Simulation summary

compound  symmetry  case  method  remark  result
alpha-sodium hexafluoroarsenate(V)  -  -  r2SCAN meta-GGA  -  energy above the convex hull 0.0 meV atom⁻¹; cohesive energy per atom 3.74 eV/atom; crystal density 3.24 g/cm3
Mn3 Sb1 Te3  #176  at 300 K  r2SCAN+rVV10  metallic, and in good metals electrons carry most of the heat; the lattice part leaves out scattering by electrons, so may be too high  κ_lat 1.2 W m-1 K-1; κ_L (isotopically pure) 1.2 W m-1 K-1; lattice thermal conductivity of a polycrystal with 100 nm grains 0.94 W m-1 K-1; phonon thermal diffusivity D_ph 0.80 mm²/s; C_V 1.49 MJ/(m³ K); heat-capacity-weighted anharmonic phonon linewidth as a percentage of frequency 3.3
Sn3O4  P21/c  O 1s core level  HSE06 hybrid DFT  -  E_B measured from E_VBM 528.27 eV
Bi1 O3 Y1  #161  -  r2SCAN meta-GGA  -  average frequency weighted by the Y partial VDOS 192 1/cm; average frequency weighted by the Bi partial VDOS 101 1/cm; average frequency weighted by the O partial VDOS 360 1/cm
monoclinic Cr3Te4  -  -  r2SCAN+rVV10  -  rms displacement of Cr along the a axis at 298 K 0.094 Å; Cr rms displacement from equilibrium along b, ⟨u_b²⟩^(1/2), at 298 K 0.095 Å; u_rms,∥c(Cr, 298 K) 0.093 Å; rms displacement of Te along the a axis at 298 K 0.096 Å; Te rms displacement from equilibrium along b, ⟨u_b²⟩^(1/2), at 298 K 0.091 Å; u_rms,∥c(Te, 298 K) 0.089 Å
B1 Cs1 Li2 S3  #62  -  r2SCAN meta-GGA  -  total (electronic + ionic) dielectric constant 8
barium hexafluoroarsenate  #1  electrons as charge carriers  r2SCAN+SOC  -  peak τ-scaled power factor σS²/τ at 300 K 3.9 ×10¹⁰ W/(m K² s); peak τ-scaled power factor σS²/τ at 600 K 9.8 ×10¹⁰ W/(m K² s); peak τ-scaled power factor σS²/τ at 900 K 15 ×10¹⁰ W/(m K² s)
Mg1 Mn2 O12 Si4  #5  -  r2SCAN+U and HSE06  -  electronic part of the relative permittivity (ε_el) 3.20; ε_ion 4.58; n 1.79; optical anisotropy Δn 0.125; sub-bandgap reflectance 0.080; electronic polarizability 20.9 Å³ per formula unit